LDA predicts that trigonal C3Nb3SiTi [P3m1, trigonal] has a density of states within about 0.4 eV of the Fermi level of 0.393 states/eV per atom.
PBEsol gives HfTi7Si8 [Fmmm] a density of states within about 0.4 eV of the Fermi level of 0.587 states/eV per atom.